trigonal ordered CdSe₀.₅Te₀.₅ (P3m1, #156), under an applied pressure of 4 GPa
functional: DFT-LDA
a-axis length: 4.295 Å
lattice parameter c: 7.062 Å
ρ: 6.349 g/cm^3
mean nearest-neighbour (NN) spacing: 2.597 Å
distance from tellurium to the closest atom in its first coordination shell: 2.691 Å
longest Te bond length in the first coordination shell: 2.721 Å

tetragonal SnTiBa₂O₆ (P4/mmm, #123), (001) biaxial strain, ε = +3%
functional: GGA-PBEsol
calculated bandgap energy: 1.65 eV

rhombohedral Hg₂AsBr (R3̄m, #166)
functional: r²SCAN
atomic volume: 25.7 A^3/atom

tetragonal Cu₂Ni (I4/mmm, #139), (001) biaxial strain, ε = +1.6%
functional: PET-MAD-S 1.6 (machine-learned potential)
remark: without LO-TO splitting
highest optical phonon frequency at Γ: 250 cm^-1